First-principles data

| formula | space group | system | method | remark | net spin moment of the cell [μB] | largest spin moment on one atom [μB] |
|---|---|---|---|---|---|---|
| rhombohedral ZnAlAsS | R3m, rhombohedral | Cd_Al defect, 1 in 16 | r2SCAN+D3(BJ)-ATM | doubtful: the moment doesn't fit the electron count, so bands are partly filled on this k-mesh | 0.500 | 0.050 |
| fluorite PuO2 | - | neutral O_i defect, 24-atom cell | TM | - | 30 | 4.081 |
| monoclinic CsHgFCl2 | P2_1/m, monoclinic | O_F defect, 1 in 6 | r2SCAN-L | - | 1.001 | 0.720 |
| Ca2AsI | R-3m | neutral I interstitial, 28-atom cell | DFT (PBEsol) | - | 1 | 0.424 |